AM05 run on monoclinic ordered PtSi0.25Ge0.75 (Pm) finished: N(E) within ~0.4 eV of E_F = 0.272 states/eV per atom
r2SCAN run on rhombohedral B2Al3P2As3 (R3m) finished: CBM effective mass = 0.27 m₀
MS-PBEl run on delafossite copper aluminum oxide (R-3m), -1% uniaxial strain along [0001] finished: strain-induced change in total energy = 1.916 meV/atom, uniaxial stress (tension positive) = -5.288 GPa
LC-ωPBE run on monoclinic ordered Na1.5Rb0.5AgBi (Pm) (remark: without LO-TO splitting) finished: highest Γ-point phonon frequency = 192 1/cm